Computed values

Within ωB97X-D3(BJ), the gas-phase formation of Ta(CH3O)3(NH2)2 and CH3OH from Ta(CH3O)4(NH2) and NH3 by protonolysis is found to have a length of the newly formed Ta–N bond in the first product of 2.01 Å, a Mayer bond order of the new Ta-N bond in the first product of 1.13, a Ta Hirshfeld charge (first product) of 0.80 e, a r(H–O) for the bond formed in the second product of 0.96 Å and a Mayer bond index for the H-O bond formed in the second product of 0.98.